DFT (PBEsol) predicts that Au$_{2}$CdGeS$_{3}$Se [Cm, No. 8] (remark: doubtful: the gap is so narrow that the bands may be inverted) has an electron effective mass m* of 0.27 mₑ. r2SCAN meta-GGA gives Ta$_{5}$WCo$_{4}$ [P4/mmm, No. 123] a ΔH$_{f}$ of 0.0 eV atom⁻¹. optB88-vdW predicts that LaCuAl [P$\bar{6}$m2, No. 187] has an average DOS within approximately ±0.2 eV of the Fermi level of 1.052 states/eV per atom, a mean magnitude of the group velocity on the Fermi surface of 2.777 10⁵ m/s, a modulus of rigidity (Hill average) of 20.39 GPa, an aggregate Young's modulus Y (VRH) of 55.10 GPa, a single-crystal elastic constant C11 of 114.5 GPa and a single-crystal elastic constant C12 of 53.33 GPa. MS1 gives SnGe$_{3}$Pb$_{6}$ [I$\bar{4}$m2, No. 119] a theoretical band-gap energy of 0.0 eV. r2SCAN+D3(BJ) predicts that WMo$_{3}$S$_{6}$Se$_{2}$ [Imm2, No. 44] (0.5 GPa) has a theoretical lowest direct bandgap of 1.204 eV. DFT (PBEsol) gives KYS$_{2}$ [P6$_{3}$/mmc, No. 194] a Debye temperature from elastic wave velocities of 341.2 K. DFT (PBEsol) gives Fe$_{2}$In$_{3}$ [P$\bar{3}$m1, No. 164] (under biaxial strain of -1% in the (0001) plane) a net magnetization of 0.8 μB per atom. DFT (PBEsol) predicts that SrPdIn [P$\bar{6}$2m, No. 189] has a softest optical mode frequency at q = 0 (negative if unstable) of 62.90 cm^-1. DFT (PBEsol) predicts that Cd3MgS2Te2 [R3m] (remark: without LO-TO splitting) has a highest-frequency Γ mode without LO–TO splitting of 358 cm^-1. DFT (PBEsol) gives Sn$_{2}$Zn$_{3}$Se$_{2}$Te$_{3}$ [C2/m, No. 12] an average DOS within approximately ±0.2 eV of the Fermi level of 0.232 states/eV per atom. HISS predicts that Fe2Pd3Ni3 [Pmmm] (-3% biaxial strain in the (001) plane) has an average DOS within approximately ±0.2 eV of the Fermi level of 0.242 states/eV per atom, a spin polarization P close to the Fermi level of -25.83 % and a maximum local spin moment of 3.527 μ_B. BLYP gives Mn$_{2}$NiZn$_{3}$ [P4/mmm, No. 123] a net magnetization of 0.9 μB per atom. DFT-LDA gives MgGeZn$_{4}$O$_{6}$ [P3, No. 143] (in the unit cell of MgCdZn$_{4}$O$_{6}$) (remark: doubtful: a control may not isolate what it is meant to, or may not be quite as described) a theoretical band-gap energy of 1.3 eV. SevenNet-l3i5 (machine-learned potential) gives Pb$_{3}$Be$_{2}$S$_{5}$ [C2/m, No. 12] an average volume per atom of 23 Å^3/atom. rSCAN predicts that InBiSe$_{2}$ [R3m, No. 160] (uniaxial [1$\bar{1}$00] strain of +1.5%) has an electron effective mass m* of 0.22 mₑ. DFT (PBE) predicts that Nd$_{6}$Ni$_{2}$In [Immm, No. 71] has a cell length a of 9.479 Å, a b-axis length of 10.14 Å and a unit-cell parameter c of 10.53 Å.